{"compound": "trigonal Sn₂Pd₂Mg", "space_group": "P3̄m1", "method": "r2SCAN meta-GGA", "lowest principal value of ρ_e-ph at 300 K from the r2SCAN functional [uOhm cm]": 6.97, "r2SCAN electrical resistivity anisotropy ratio (max/min)": 1.86, "phonon-limited resistivity at 77 K from the Ziman formula (r2SCAN) [uOhm cm]": 1.89, "r2SCAN relative temperature coefficient of the electron-phonon resistivity, d(ln ρ)/dT, at 300 K [% per K]": 0.35, "τ_Drude(300 K) [fs]": 20.8, "intraband plasma energy at the r2SCAN level [eV]": 4.84}
{"compound": "tetragonal CuZrSiP", "space_group": "P4/nmm", "method": "r2SCAN meta-GGA", "lowest principal value of ρ_e-ph at 300 K from the r2SCAN functional [uOhm cm]": 12.44, "r2SCAN electrical resistivity anisotropy ratio (max/min)": 2.81, "phonon-limited resistivity at 77 K from the Ziman formula (r2SCAN) [uOhm cm]": 1.21, "phonon-limited TCR at 300 K [% per K]": 0.418, "Drude relaxation time at 300 K (r2SCAN) [fs]": 28.8, "intraband plasma energy at the r2SCAN level [eV]": 3.28}
{"compound": "Ba5Zn2Ga3Pb", "space_group": "P-6m2", "method": "r2SCAN meta-GGA", "lowest principal value of ρ_e-ph at 300 K from the r2SCAN functional [uOhm cm]": 42.12}
{"compound": "BaNiSi3", "space_group": "I4mm", "method": "r2SCAN meta-GGA", "lowest principal value of ρ_e-ph at 300 K from the r2SCAN functional [uOhm cm]": 21.42, "r2SCAN electrical resistivity anisotropy ratio (max/min)": 2.41, "phonon-limited resistivity at 77 K from the Ziman formula (r2SCAN) [uOhm cm]": 3.27, "r2SCAN relative temperature coefficient of the electron-phonon resistivity, d(ln ρ)/dT, at 300 K [% per K]": 0.382, "Drude relaxation time at 300 K (r2SCAN) [fs]": 8.8, "intraband plasma energy at the r2SCAN level [eV]": 4.58}
{"compound": "cubic IrTcHf₂", "space_group": "Fm3̄m", "method": "r2SCAN meta-GGA", "lowest principal value of ρ_e-ph at 300 K from the r2SCAN functional [uOhm cm]": 7.08, "r2SCAN electrical resistivity anisotropy ratio (max/min)": 1, "phonon-limited resistivity at 77 K from the Ziman formula (r2SCAN) [uOhm cm]": 1.00, "r2SCAN relative temperature coefficient of the electron-phonon resistivity, d(ln ρ)/dT, at 300 K [% per K]": 0.367, "Drude relaxation time at 300 K (r2SCAN) [fs]": 60.4, "intraband plasma energy at the r2SCAN level [eV]": 3.38}
{"compound": "rhombohedral Ba₃Ge₂C₆H₃", "space_group": "R3m", "method": "r2SCAN meta-GGA", "lowest principal value of ρ_e-ph at 300 K from the r2SCAN functional [uOhm cm]": 11.96, "r2SCAN electrical resistivity anisotropy ratio (max/min)": 79.59, "phonon-limited resistivity at 77 K from the Ziman formula (r2SCAN) [uOhm cm]": 2.28, "phonon-limited TCR at 300 K [% per K]": 0.638, "Drude relaxation time at 300 K (r2SCAN) [fs]": 36.8, "intraband plasma energy at the r2SCAN level [eV]": 2.73}
{"compound": "cubic IrTcTaSc", "space_group": "F4̄3m", "method": "r2SCAN meta-GGA", "lowest principal value of ρ_e-ph at 300 K from the r2SCAN functional [uOhm cm]": 8.44, "r2SCAN electrical resistivity anisotropy ratio (max/min)": 1, "phonon-limited resistivity at 77 K from the Ziman formula (r2SCAN) [uOhm cm]": 1.09, "r2SCAN relative temperature coefficient of the electron-phonon resistivity, d(ln ρ)/dT, at 300 K [% per K]": 0.375, "Drude relaxation time at 300 K (r2SCAN) [fs]": 75.9, "intraband plasma energy at the r2SCAN level [eV]": 2.76}
{"compound": "trigonal Be₂ThCaSi₂", "space_group": "P3̄m1", "method": "r2SCAN meta-GGA", "lowest principal value of ρ_e-ph at 300 K from the r2SCAN functional [uOhm cm]": 21.91, "r2SCAN electrical resistivity anisotropy ratio (max/min)": 1.28, "phonon-limited resistivity at 77 K from the Ziman formula (r2SCAN) [uOhm cm]": 2.09, "r2SCAN relative temperature coefficient of the electron-phonon resistivity, d(ln ρ)/dT, at 300 K [% per K]": 0.425, "τ_Drude(300 K) [fs]": 24.6, "intraband plasma energy at the r2SCAN level [eV]": 2.90}
{"compound": "tetragonal Sn₂Sc", "space_group": "I4₁/amd", "method": "r2SCAN meta-GGA", "lowest principal value of ρ_e-ph at 300 K from the r2SCAN functional [uOhm cm]": 24.40}
{"compound": "tetragonal Al₂Ga₂Li", "space_group": "I4/mmm", "method": "r2SCAN meta-GGA", "lowest principal value of ρ_e-ph at 300 K from the r2SCAN functional [uOhm cm]": 8.47, "r2SCAN electrical resistivity anisotropy ratio (max/min)": 3.67, "phonon-limited resistivity at 77 K from the Ziman formula (r2SCAN) [uOhm cm]": 1.69, "r2SCAN relative temperature coefficient of the electron-phonon resistivity, d(ln ρ)/dT, at 300 K [% per K]": 0.37, "Drude relaxation time at 300 K (r2SCAN) [fs]": 14.8, "intraband plasma energy at the r2SCAN level [eV]": 5.44}
{"compound": "tetragonal Co₂NaP₂", "space_group": "I4/mmm", "method": "r2SCAN meta-GGA", "lowest principal value of ρ_e-ph at 300 K from the r2SCAN functional [uOhm cm]": 14.97, "r2SCAN electrical resistivity anisotropy ratio (max/min)": 5.94, "phonon-limited resistivity at 77 K from the Ziman formula (r2SCAN) [uOhm cm]": 2.50, "r2SCAN relative temperature coefficient of the electron-phonon resistivity, d(ln ρ)/dT, at 300 K [% per K]": 0.39, "Drude relaxation time at 300 K (r2SCAN) [fs]": 18.6, "intraband plasma energy at the r2SCAN level [eV]": 3.57}
{"compound": "tetragonal Pd₂YSi₂", "space_group": "I4/mmm", "method": "r2SCAN meta-GGA", "lowest principal value of ρ_e-ph at 300 K from the r2SCAN functional [uOhm cm]": 8.70, "r2SCAN electrical resistivity anisotropy ratio (max/min)": 2.41, "phonon-limited resistivity at 77 K from the Ziman formula (r2SCAN) [uOhm cm]": 2.28, "phonon-limited TCR at 300 K [% per K]": 0.37, "Drude relaxation time at 300 K (r2SCAN) [fs]": 11.0, "intraband plasma energy at the r2SCAN level [eV]": 5.57}
{"compound": "tetragonal Co₂CeB₂C", "space_group": "I4/mmm", "method": "r2SCAN meta-GGA", "lowest principal value of ρ_e-ph at 300 K from the r2SCAN functional [uOhm cm]": 33.48}
{"compound": "B2 OsTi", "space_group": "Pm3̄m", "method": "r2SCAN meta-GGA", "lowest principal value of ρ_e-ph at 300 K from the r2SCAN functional [uOhm cm]": 4.20, "r2SCAN electrical resistivity anisotropy ratio (max/min)": 1, "ρ_ph(77 K) from Ziman's resistivity formula [uOhm cm]": 0.41, "r2SCAN relative temperature coefficient of the electron-phonon resistivity, d(ln ρ)/dT, at 300 K [% per K]": 0.40, "Drude relaxation time at 300 K (r2SCAN) [fs]": 65.9, "intraband plasma energy at the r2SCAN level [eV]": 4.20}
{"compound": "hexagonal AlTi₂Mg₂B₁₀", "space_group": "P6/mmm", "method": "r2SCAN meta-GGA", "lowest principal value of ρ_e-ph at 300 K from the r2SCAN functional [uOhm cm]": 5.03, "r2SCAN electrical resistivity anisotropy ratio (max/min)": 3.6, "phonon-limited resistivity at 77 K from the Ziman formula (r2SCAN) [uOhm cm]": 0.15, "phonon-limited TCR at 300 K [% per K]": 0.611, "Drude relaxation time at 300 K (r2SCAN) [fs]": 41.7, "intraband plasma energy at the r2SCAN level [eV]": 4.21}
{"compound": "orthorhombic La₃P₂I", "space_group": "Immm", "method": "r2SCAN meta-GGA", "lowest principal value of ρ_e-ph at 300 K from the r2SCAN functional [uOhm cm]": 23.12, "r2SCAN electrical resistivity anisotropy ratio (max/min)": 1.58, "phonon-limited resistivity at 77 K from the Ziman formula (r2SCAN) [uOhm cm]": 4.84, "r2SCAN relative temperature coefficient of the electron-phonon resistivity, d(ln ρ)/dT, at 300 K [% per K]": 0.35, "Drude relaxation time at 300 K (r2SCAN) [fs]": 11.9, "intraband plasma energy at the r2SCAN level [eV]": 3.93}
{"compound": "tetragonal Ni₂LaSi₂", "space_group": "I4/mmm", "method": "r2SCAN meta-GGA", "lowest principal value of ρ_e-ph at 300 K from the r2SCAN functional [uOhm cm]": 19.12, "r2SCAN electrical resistivity anisotropy ratio (max/min)": 1.72, "ρ_ph(77 K) from Ziman's resistivity formula [uOhm cm]": 4.40, "r2SCAN relative temperature coefficient of the electron-phonon resistivity, d(ln ρ)/dT, at 300 K [% per K]": 0.36, "Drude relaxation time at 300 K (r2SCAN) [fs]": 8.6, "intraband plasma energy at the r2SCAN level [eV]": 4.64}
{"compound": "CsCl-type FeTi", "method": "r2SCAN meta-GGA", "lowest principal value of ρ_e-ph at 300 K from the r2SCAN functional [uOhm cm]": 6.61, "r2SCAN electrical resistivity anisotropy ratio (max/min)": 1, "phonon-limited resistivity at 77 K from the Ziman formula (r2SCAN) [uOhm cm]": 0.54, "r2SCAN relative temperature coefficient of the electron-phonon resistivity, d(ln ρ)/dT, at 300 K [% per K]": 0.41, "Drude relaxation time at 300 K (r2SCAN) [fs]": 53.7, "intraband plasma energy at the r2SCAN level [eV]": 3.71}
{"compound": "orthorhombic PtLi₂H₂", "space_group": "Immm", "method": "r2SCAN meta-GGA", "lowest principal value of ρ_e-ph at 300 K from the r2SCAN functional [uOhm cm]": 2.66, "r2SCAN electrical resistivity anisotropy ratio (max/min)": 42.35, "phonon-limited resistivity at 77 K from the Ziman formula (r2SCAN) [uOhm cm]": 0.71, "r2SCAN relative temperature coefficient of the electron-phonon resistivity, d(ln ρ)/dT, at 300 K [% per K]": 0.45, "τ_Drude(300 K) [fs]": 49.6, "intraband plasma energy at the r2SCAN level [eV]": 4.42}
{"compound": "monoclinic Pd₂CsSb₂", "space_group": "C2/m", "method": "r2SCAN meta-GGA", "lowest principal value of ρ_e-ph at 300 K from the r2SCAN functional [uOhm cm]": 35.02, "r2SCAN electrical resistivity anisotropy ratio (max/min)": 22.57, "phonon-limited resistivity at 77 K from the Ziman formula (r2SCAN) [uOhm cm]": 12.29, "r2SCAN relative temperature coefficient of the electron-phonon resistivity, d(ln ρ)/dT, at 300 K [% per K]": 0.342, "Drude relaxation time at 300 K (r2SCAN) [fs]": 9.0, "intraband plasma energy at the r2SCAN level [eV]": 3.11}
{"compound": "Hf2SiAsTe2", "space_group": "P-4m2", "method": "r2SCAN meta-GGA", "lowest principal value of ρ_e-ph at 300 K from the r2SCAN functional [uOhm cm]": 11.20, "r2SCAN electrical resistivity anisotropy ratio (max/min)": 36.62, "phonon-limited resistivity at 77 K from the Ziman formula (r2SCAN) [uOhm cm]": 2.24, "r2SCAN relative temperature coefficient of the electron-phonon resistivity, d(ln ρ)/dT, at 300 K [% per K]": 0.381, "Drude relaxation time at 300 K (r2SCAN) [fs]": 19.6, "intraband plasma energy at the r2SCAN level [eV]": 3.89}
{"compound": "cubic SnCa₃H", "space_group": "Pm3̄m", "method": "r2SCAN meta-GGA", "lowest principal value of ρ_e-ph at 300 K from the r2SCAN functional [uOhm cm]": 26.19, "r2SCAN electrical resistivity anisotropy ratio (max/min)": 1, "ρ_ph(77 K) from Ziman's resistivity formula [uOhm cm]": 4.67, "r2SCAN relative temperature coefficient of the electron-phonon resistivity, d(ln ρ)/dT, at 300 K [% per K]": 0.38, "Drude relaxation time at 300 K (r2SCAN) [fs]": 13.1, "intraband plasma energy at the r2SCAN level [eV]": 3.78}
{"compound": "LaZn2P2", "space_group": "P-3m1", "method": "r2SCAN meta-GGA", "lowest principal value of ρ_e-ph at 300 K from the r2SCAN functional [uOhm cm]": 35.20}
{"compound": "cubic InPd₂Y", "space_group": "Fm3̄m", "method": "r2SCAN meta-GGA", "lowest principal value of ρ_e-ph at 300 K from the r2SCAN functional [uOhm cm]": 22.10}